Compound & System & Functional & Remark & Shortest adsorbate–surface O–Al distance [Å] & Shortest adsorbate–surface C–N distance [Å] & Largest-magnitude change in C-O bond length on adsorption (signed) [Å] & Largest-magnitude change in Mo-C bond length on adsorption (signed) [Å] \\
\hline
Mo(CO)6 adsorbed on bare AlN(10-10) & coverage 1.08 per nm², intact & r2SCAN+rVV10 & a bond of the surface opens & 1.77 & 1.35 & 0.185 & 0.170 \\